Calculated properties

HSE06 run on cubic Pt6Al2B (Fm-3m, #225) finished: calculated E_gap = 0.0 eV
HSE06 run on tetragonal ZrCuGa2 (P4/nmm, #129) finished: calculated E_gap = 0.0 eV
HISS run on tetragonal YPt2Zn (P4/mmm, #123) finished: calculated E_gap = 0.0 eV
HSE06 run on hexagonal GaBr2I (P63/mmc, #194), (11-20)-plane biaxial strain: -1.5% finished: calculated E_gap = 1.8 eV
HSE06+D3(BJ) run on Hf2TaSe4Te2 (P3m1), +0.5% uniaxial strain along [1-100] finished: calculated E_gap = 0.0 eV
CAM-B3LYP run on B2AsBi (P-4m2) finished: calculated E_gap = 3.5 eV
WC run on Na3As-type Na3Sb finished: calculated E_gap = 0.5 eV; vs experiment: band gap = 1.1 eV (hexagonal, Na3As type, n-type)
MS0 run on cubic Rb3As (Fm-3m, #225) finished: calculated E_gap = 1.0 eV
HSE12 run on triclinic Ir4Bi3SbP4 (P1, #1) finished: calculated E_gap = 0.7 eV
BEEF-vdW run on orthorhombic SrNiAuZn2 (Cmcm, #63) finished: calculated E_gap = 0.0 eV
mBJ run on orthorhombic GaAsO4 (Cmmm, #65) finished: calculated E_gap = 3.0 eV
HSE06 run on cubic Ti2AgGa (Fm-3m, #225) finished: calculated E_gap = 0.0 eV
HSE06 run on tetragonal ordered BeSe0.25Te0.75 (P-4m2, #115), 2 GPa finished: calculated E_gap = 2.5 eV
DD-RSH-CAM+SOC run on Fr4Au4Se3S (Imm2), at 1.5 GPa finished: calculated E_gap = 3.1 eV
r²SCAN+D3(BJ) run on monoclinic MgCdTeS (Cm, #8) finished: calculated E_gap = 1.7 eV
evGW0@r²SCAN run on SiC (Imm2), at 5 GPa finished: calculated E_gap = 1.3 eV; vs experiment: SiC (4H, P63mc) at ambient pressure: band gap = 3.2 eV (indirect)